ScAg2 (I4/mmm, #139), (001)-oriented surface, top layer Ag, then Sc; DFT-r2SCAN; surface formation energy: 1.50 J/m²
Ca2P2S6 (P2_1/c, #14), bromine-on-sulfur substitution, at (0.38, 0.01, 0.76), Wyckoff 4e, for the growth condition that minimizes the defect's E_f; r2SCAN with HSE06 band edges; midgap formation energy: 1.57 eV
AgOF (P-1, #2), (010)-oriented surface, top layer F, then Ag, from the bulk band edges; DFT-r2SCAN; E_vac − E_VBM: 5.91 eV
SnGe7 (P-43m, #215), (100)-oriented surface, top layer a half-occupied layer of SnGe, then 2 Ge; DFT-r2SCAN; surface formation energy: 1.01 J/m²
BeGeP2 (I-42d), Ge vacancy; r2SCAN with HSE06 band edges (remark: further charges may be stable); unpaired electron count at charge +2: 0.00; unpaired electron count at charge +1: 1; unpaired electron count at charge 0: 0.00
BaSe3 (P-421m), (001) surface, ending in 2 Se over Se; r2SCAN+rVV10; filled surface-state level above Ev: 0.39 eV; unoccupied surface-state depth (Ec − Ess): 0.16 eV; scalar surface stress ½ Tr f (positive if tensile): 0.9 N/m
BeCN2 (I-42d, #122), beryllium monovacancy; r2SCAN with HSE06 band edges; luminescence band width at 300 K for capture of an electron by the defect with charge -1: 0.63 eV
GdNiAl2 (Cmcm, #63), (001)-oriented surface, top layer Al, then GdNi; DFT-r2SCAN; scalar surface stress ½ Tr f (positive if tensile): 1.3 N/m
TiCoAs (Pnma, #62), neutral titanium monovacancy, Ti-rich regime; DFT-r2SCAN; ΔEf without atomic relaxation: 2.79 eV
Nd4MgIr (F-43m), (100) surface, ending in 2 Ir over 2 Nd and, on the other side, ending in 2 Mg over Nd; DFT-r2SCAN; γ_avg: 1.02 J/m²; azimuthally averaged mean surface stress (tensile > 0): 0.4 N/m
MgSnAsP (I2_12_12_1, #24), carbon-on-phosphorus substitution, at the allowed chemical potentials that minimize its formation energy; r2SCAN+rVV10 with HSE06 band edges; defect formation energy at the valence band maximum (q = +1): 3.70 eV; defect formation energy at the valence band maximum (q = 0): 3.38 eV; defect formation energy at the valence band maximum (q = -1): 3.58 eV
SnRuS (P2_1/c, #14), (010)-oriented surface, top layer SnS, then Ru; DFT-r2SCAN; outward relaxation of surface Sn atoms relative to the slab center: -0.35 angstrom; outward relaxation of surface S atoms relative to the slab center: 0.08 angstrom